Computed values

## MnGaAlS4, freestanding sheet, εyy = +4.5%, other strain components zero, y in-plane and ⊥ shortest lattice vector
GGA-PBEsol results
DOS within ~0.2 eV of EF: 0.239 states/eV per atom
spin polarization near EF: 21.58 %
maximum local spin moment: 3.994 μB

## L12 NbRu3 (Pm-3m), -1.6% equibiaxial strain in (001)
GGA-PBEsol results
DOS within ~0.2 eV of EF: 1.083 states/eV per atom
average Fermi velocity: 4.925 10⁵ m/s
energy relative to the unstrained structure: 9.403 meV atom⁻¹
average in-plane stress (tensile positive): -6.827 GPa

## TaV2MoO6 (R3), uniaxially strained by -0.5% along [0001]
GGA-PBEsol results
DOS within ~0.2 eV of EF: 0.427 states/eV per atom
spin polarization near EF: 75.93 %
maximum local spin moment: 1.485 μB

## FeSe (iron monoselenide) (P63/mmc)
GGA-PBE results
DOS within ~0.2 eV of EF: 1.106 states/eV per atom
average Fermi velocity: 2.981 10⁵ m/s
spin polarization near EF: -42.98 %
maximum local spin moment: 2.287 μB

## Se (elemental selenium) (Pmma), +2.4% equibiaxial strain in (100)
GGA-PBEsol results
DOS within ~0.2 eV of EF: 0.496 states/eV per atom
energy relative to the unstrained structure: 7.000 meV atom⁻¹
average in-plane stress (tensile positive): 2.281 GPa

## Pt3PdGe2Si2 (Pm), +1.6% uniaxial strain along [001], other dimensions held
MS2 results
DOS within ~0.2 eV of EF: 0.259 states/eV per atom

## Ni2In-type dicobalt germanide, under 2 GPa pressure
GGA-PBEsol results
DOS within ~0.2 eV of EF: 1.100 states/eV per atom

## MnFeSn4 (I422)
r²SCAN results
DOS within ~0.2 eV of EF: 0.545 states/eV per atom
spin polarization near EF: -15.67 %
maximum local spin moment: 3.380 μB

## Ti2NiSi (I-4m2), same cell size and shape as Mn2NiSi
GGA-PBEsol results
DOS within ~0.2 eV of EF: 0.693 states/eV per atom
average Fermi velocity: 2.341 10⁵ m/s
maximum local spin moment: 0.000 μB

## TiNb2TaSi4 (Pmm2), uniaxially strained by +2% along [100]
GGA-PBE results
DOS within ~0.2 eV of EF: 0.473 states/eV per atom

## RuSn2 (I4/mcm), under 15 GPa pressure
r²SCAN results
DOS within ~0.2 eV of EF: 0.535 states/eV per atom

## NiAs-type CrTe (P63/mmc)
LDA results
DOS within ~0.2 eV of EF: 0.770 states/eV per atom
average Fermi velocity: 3.401 10⁵ m/s
spin polarization near EF: 35.56 %
maximum local spin moment: 2.919 μB
expt.: ordered moment 2.45 μB (NiAs type, for Cr)